Simulation summary

Compound & System & Theory & Remark & Maxwellian electron-impact ionization rate coefficient at Te = 2 eV [m³/s] & Maxwellian electron-impact ionization rate coefficient at Te = 3 eV [m³/s] & Maxwellian electron-impact ionization rate coefficient at Te = 5 eV [m³/s] & Maxwellian electron-impact ionization rate coefficient at Te = 10 eV [m³/s] \\
\hline
gaseous TaFCl & name: chlorofluorotantalum & binary-encounter-Bethe (BEB) theory on G0W0 levels//ωB97X-D3(BJ) & not checked against measurements; a ground state's spin is unsure & 5.6e-16 & 3.5e-15 & 1.8e-14 & 8e-14 \\
gaseous Co(CO)2(NO)(thf) & name: dicarbonyl(nitrosyl)(tetrahydrofuran)cobalt & binary-encounter-Bethe (BEB) theory on G0W0 levels//ωB97X-D3(BJ) & not checked against measurements; spin-contaminated & 8.3e-16 & 5.2e-15 & 3e-14 & 1.6e-13 \\
gaseous ZnMe(OCH2CF3) & name: methyl(2,2,2-trifluoroethoxo)zinc & binary-encounter-Bethe (BEB) theory on G0W0 levels//ωB97X-D3(BJ) & not checked against measurements & 1.8e-16 & 1.7e-15 & 1.3e-14 & 7.9e-14 \\
gaseous SnF(OH)3 & name: fluorotrihydroxotin & binary-encounter-Bethe (BEB) theory on G0W0 levels//ωB97X-D3(BJ) & not checked against measurements & 7.7e-17 & 9.5e-16 & 8.4e-15 & 5.5e-14 \\